According to PBEsol ΔSCF on r2SCAN+rVV10 geometries, a surface As atom (bonded to 2 Ga, and to O of the adsorbate; 1.2 Å above the adsorbate-free surface's top heavy atom) beside intact adsorbed O2 on bare GaAs(110) surface (adsorbed at a surface density of 0.74 × 10¹⁴ per cm²) (remark: its lab check passed, but had no case like this; a bond of the surface opens) has an As 3d5/2 binding energy shift relative to the substrate peak of 0.73 eV. At the r2SCAN ΔSCF on r2SCAN+rVV10 geometries level, a surface As atom (bonded to 2 In, and to O of the adsorbate; 0.2 Å above the adsorbate-free surface's top heavy atom) beside adsorbed atomic O on bare In$_{0.5}$Ga$_{0.5}$As(110) surface (adsorbed at a surface density of 0.69 × 10¹⁴ per cm²) (remark: its lab check passed, but had no case like this; the alloy is an ordered stand-in; a bond of the surface opens) shows an As 3d5/2 binding energy shift relative to the substrate peak of 0.64 eV, an initial-state As 3d5/2 chemical shift referenced to the substrate signal of 0.43 eV and an As 3d5/2 final-state shift vs. the substrate line of 0.21 eV. According to HSE06 ΔSCF on r2SCAN+rVV10 geometries, an As atom (bonded to 3 H, and to Hf of the surface) of intact adsorbed AsH3 on clean monoclinic HfO$_{2}$(001) slab (adsorbed at a surface density of 0.95 × 10¹⁴ per cm²) (remark: not checked against measurements; the surface is metastable, as it has a lower form) has an As 3d5/2 binding energy shift relative to As bonded to 3 H in gas-phase AsH$_{3}$ of -0.10 eV. At the HSE06 ΔSCF on r2SCAN+rVV10 geometries level, a surface As atom (bonded to H and 3 In; 0.3 Å below the adsorbate-free surface's top heavy atom) beside the adsorbed product of the step N2H4 → NHNH2* + H* (N2H4 dissociates at a bond to H) on bare InAs(110) surface (adsorbed at a surface density of 0.64 × 10¹⁴ per cm²) (remark: its lab check passed, but had no case like this; the product may have lower forms) shows an As 3d5/2 binding energy shift relative to the substrate peak of 0.64 eV. At the PBEsol ΔSCF on r2SCAN+rVV10 geometries level, an As atom (in AsH; bonded to H, and to N and Si of the surface) of reacted AsH3 (split into AsH (on N and Si), H (on Si) and H (on N)) on beta-Si$_{3}$N$_{4}$ (0001) (clean surface) (adsorbed at a surface density of 0.67 × 10¹⁴ per cm²) (remark: not checked against measurements; the surface is metastable, as it has a lower form; other products may be lower) shows an As 3d5/2 binding energy shift relative to As bonded to 3 H in gas-phase AsH$_{3}$ of -1.19 eV.